Simulation summary

Within HSE06 on r2SCAN geometries, a Zn atom (bonded to 4 O at 1.90 to 2.10 Å) in amorphous InGaZnO4 of low density (4.75 g/cm³) (defect-free, quenched sample 6) (remark: such values missed their lab check; a learned potential made the glass) is found to have a C_Q(⁶⁷Zn) of 28.1 MHz.